DFT (r2SCAN) gives tetragonal LaCu6As2 [P4/mmm] a DOS near EF (about ±0.2 eV) of 0.326 states/eV per atom. r²SCAN+SOC predicts that Sc2PdAg [Fm-3m] has a DOS near EF (about ±0.2 eV) of 0.718 states/eV per atom. DFT (PBEsol) predicts that tetragonal ScFe2CoC [P4/mmm] has a DOS near EF (about ±0.2 eV) of 0.844 states/eV per atom, a spin polarization near the Fermi level of 3.53 % and a highest spin moment of any atom of 0.291 μ_B. DFT (LDA) predicts that orthorhombic cadmium(II) selenide (CdSe) [Cmcm] has a DOS near EF (about ±0.2 eV) of 0.074 states/eV per atom. r²SCAN+SOC gives BaPdLiGa [R3m] a DOS near EF (about ±0.2 eV) of 0.720 states/eV per atom. DFT (LDA) predicts that tetragonal PdAuIn [I4mm] ([001] axis strained uniaxially by -1.5%) has a DOS near EF (about ±0.2 eV) of 0.363 states/eV per atom and an average band velocity magnitude at EF of 10.34 10⁵ m/s. DFT (r2SCAN) gives LaYAg3Zn [Cm] (+2% biaxial strain in the (100) plane, other dimensions held) a DOS near EF (about ±0.2 eV) of 0.706 states/eV per atom, a ΔE vs. the undeformed cell of 7.728 meV/atom and a mean biaxial stress (tension positive) of 2.646 GPa. DFT (r2SCAN) predicts that cubic Mg3CuN [Pm-3m] has a DOS near EF (about ±0.2 eV) of 0.274 states/eV per atom, a GH of 53.69 GPa, a Young's modulus E in the Hill approximation of 132.6 GPa, a second-order elastic constant C11 of 152.5 GPa, a second-order elastic constant C12 of 48.86 GPa and a second-order elastic constant C44 of 54.96 GPa. BEEF-vdW predicts that cubic Mg2Sc6O [Fm-3m] has a DOS near EF (about ±0.2 eV) of 1.069 states/eV per atom, a GH of 41.34 GPa, a Young's modulus E in the Hill approximation of 101.6 GPa, a second-order elastic constant C11 of 97.80 GPa, a second-order elastic constant C12 of 44.63 GPa and a second-order elastic constant C44 of 55.57 GPa. DFT (r2SCAN) gives cubic PtPdSi [F-43m] (remark: doubtful) a DOS near EF (about ±0.2 eV) of 0.449 states/eV per atom, an average band velocity magnitude at EF of 6.639 10⁵ m/s and a relative total energy (Pnma phase taken as zero) of 25.87 meV/atom. DFT (r2SCAN) predicts that orthorhombic tungsten monophosphide ([010] axis strained uniaxially by +1.5%) has a DOS near EF (about ±0.2 eV) of 0.376 states/eV per atom, a ΔE vs. the undeformed cell of 2.616 meV/atom and an axial stress under uniaxial loading (tensile positive) of 3.806 GPa. hybrid DFT (HSE06) gives tetragonal GeNb2C2Sn [I-4m2] a DOS near EF (about ±0.2 eV) of 0.692 states/eV per atom. HLE17 predicts that orthorhombic Hf2Ti2In [Pmmm] has a DOS near EF (about ±0.2 eV) of 1.360 states/eV per atom. DFT (PBEsol) gives Sn4Ge3Si3 [Imm2] (-3% biaxial strain in the (001) plane) a DOS near EF (about ±0.2 eV) of 0.118 states/eV per atom, a ΔE vs. the undeformed cell of 15.98 meV/atom and a mean biaxial stress (tension positive) of -3.155 GPa. hybrid DFT (HSE06) gives orthorhombic MoRuCoSi3 [Pmm2] a DOS near EF (about ±0.2 eV) of 0.301 states/eV per atom. SCAN+rVV10 predicts that tetragonal titanium tritelluride (TiTe3) [P4/mmm] (biaxially strained by -1% in the (110) plane) has a DOS near EF (about ±0.2 eV) of 0.456 states/eV per atom, an average band velocity magnitude at EF of 8.313 10⁵ m/s, a spin polarization near the Fermi level of 43.07 %, a highest spin moment of any atom of 1.646 μ_B, a ΔE vs. the undeformed cell of 3.535 meV/atom and a mean biaxial stress (tension positive) of -1.779 GPa.